{"compound": "reaction Mo(C6H6)(CO)3* → Mo(cyclo[CCHCHCHCHCH])(CO)3* + H* on Mo(110) precovered with 11.4 O per nm²", "system": "surface cell area 1.75 nm²", "method": "RPBE//rev-vdW-DF2", "remark": "the layer has a lower arrangement that the search missed; the layer rearranges into a higher form than its reference, and a lower one may exist; the clean surface's cell may differ in width; it binds differently on the clean surface", "energy of the transition state less that on the clean surface, both relative to the gas [eV]": 4.66}
{"compound": "reaction H2* → 2 H* on Si-terminated tetragonal MoSi2(112) precovered with 14.5 O per nm²", "system": "surface cell area 1.24 nm²", "method": "RPBE//rev-vdW-DF2", "remark": "the layer has a lower arrangement that the search missed; the surface itself rearranges; may include a further rebuilding of the surface; it binds differently on the clean surface", "energy of the transition state less that on the clean surface, both relative to the gas [eV]": 0.61}
{"compound": "bond scission in SiClF* yielding SiCl* + F* on TiSi2(111) (Strukturbericht C54, Si-terminated, 17.6 preadsorbed Si* per nm²)", "system": "surface cell area 1.36 nm²", "method": "r²SCAN+rVV10//rev-vdW-DF2", "remark": "the same calculation in rev-vdW-DF2 missed its lab check on clean surfaces' barriers; the layer has a lower arrangement that the search missed; the surface itself rearranges; the layer rearranges into a lower form than its reference; the search may have missed a lower arrangement of the layer", "energy of the transition state less that on the clean surface, both relative to the gas [eV]": -0.71}
{"compound": "reaction Ru(acac)2(CO)2* → Ru(CH3C(O)CHC(CH2)O)(acac)(CO)2* + H* on Ru(0001) precovered with 1.9 acac per nm²", "system": "1.59 nm² cell, acac: acetylacetonate", "method": "RPBE//rev-vdW-DF2", "energy of the transition state less that on the clean surface, both relative to the gas [eV]": 1.85}